First-principles data

At the r²SCAN level, TiV3 (space group Fm-3m) shows a density of 5.59 g/cm³, an energy above competing phases of 21 meV/atom, a cohesive energy of 4.67 eV/atom and a states at Fermi level of 1.18 per eV per atom.

At the r²SCAN+rVV10 level, In3AlBi4 (space group P-43m) shows a density of 7.56 g/cm³, an energy above competing phases of 88 meV/atom, a cohesive energy of 2.68 eV/atom and a states at Fermi level of 0.26 per eV per atom.

According to r²SCAN+U, Mn5W(PO4)6 (space group P1) has a density of 3.74 g/cm³ and an energy above competing phases of 55 meV/atom.

According to r²SCAN, Zr₅Sn₃S (space group #193) has a density of 7.38 g/cm³, an energy above competing phases of -69 meV/atom, a cohesive energy of 5.56 eV/atom and a states at Fermi level of 0.40 per eV per atom.

At the r²SCAN level, FeCoP (space group #62) shows a density of 7.50 g/cm³, an energy above competing phases of -30 meV/atom, a cohesive energy of 4.69 eV/atom and a states at Fermi level of 0.25 per eV per atom.

According to r²SCAN, Y₂Rh₃Al₉ (space group #63) has a density of 5.23 g/cm³, an energy above competing phases of -101 meV/atom, a cohesive energy of 4.96 eV/atom and a states at Fermi level of 0.33 per eV per atom.

According to r²SCAN, Hf₂BeSi (space group #11) has a density of 10.08 g/cm³, an energy above competing phases of -7 meV/atom, a cohesive energy of 5.95 eV/atom and a states at Fermi level of 0.48 per eV per atom.

According to r²SCAN, Sc₃TiO₆ (space group #148) has a density of 3.97 g/cm³, an energy above competing phases of 24 meV/atom and a cohesive energy of 7.04 eV/atom.

At the r²SCAN level, Mn₂CoGa (space group #225) shows a density of 7.61 g/cm³, an energy above competing phases of 8 meV/atom, a cohesive energy of 3.77 eV/atom and a states at Fermi level of 0.40 per eV per atom.

According to r²SCAN, Zr₃TaC₄ (space group #221) has a density of 8.35 g/cm³, an energy above competing phases of 26 meV/atom, a cohesive energy of 7.87 eV/atom and a states at Fermi level of 0.20 per eV per atom.

At the r²SCAN+rVV10 level, LaNiAs₂ (space group #129) shows a density of 7.14 g/cm³, an energy above competing phases of 66 meV/atom, a cohesive energy of 4.83 eV/atom and a states at Fermi level of 0.85 per eV per atom.

According to r²SCAN, La₄Ag₂O (space group #139) has a density of 6.78 g/cm³, an energy above competing phases of 49 meV/atom, a cohesive energy of 4.45 eV/atom and a states at Fermi level of 0.81 per eV per atom.